{"compound": "trigonal B4NP2Sb", "space_group": "P3m1", "method": "DFT (r2SCAN)", "mean atomic volume [Å³ per atom]": 11.9}
{"compound": "monoclinic MgCd3S2Te2", "space_group": "Cm", "method": "DFT-PBEsol", "remark": "doubtful", "average high-frequency dielectric constant": 7.034, "long-wavelength index of refraction (isotropic average)": 2.652}